When the Bi₂Cs₂HgRb₂ (112̄0) surface in R3̄m (15.9 Å film) is calculated with r2SCAN+D3(BJ)-ATM, the CBM depth below vacuum is 2.17 eV.

We ran GGA-PBEsol on Cd substituting for Mg (next to 1 Ca and 11 Mg) in CaMg8 in I4/mmm (1 in 24) and found that its ΔE_sub is -0.30 eV.

We ran HISS on a neutral Al vacancy defect (site 1 of 2) in Al₃C₃Hf₄Ta₂ in C2/c (24-atom cell) and found that its electronic DOS in a window of about ±0.4 eV centered on the Fermi energy is 0.361 states/eV per atom.

We ran SCAN on ZrNi4Ga in F-43m and found that its electronic DOS in a window of about ±0.4 eV centered on the Fermi energy is 0.786 states/eV per atom.

We ran GGA-PBEsol on the Cd₂HgSe₂Te (010) surface in Imm2 (11.1 Å film) and found that its specific surface energy is 0.27 J m-2.

When the TiW₃ (010) surface in Immm (4.4 Å film) is calculated with HSE, the electronic DOS in a window of about ±0.2 eV centered on the Fermi energy is 0.793 states/eV per atom.

We ran GGA-PBEsol on Lu substituting for Sc in a sheet of ScI3 (1 in 8) and found that its CBM depth below vacuum is 4.07 eV.

When neutral Ar at an interstitial site in In₇MgSr₂ in P4̄m2 (30-atom cell, from the pure elements) is calculated with HSE (remark: doubtful: it includes the strain energy of another functional's geometry), the E_form is 3.18 eV.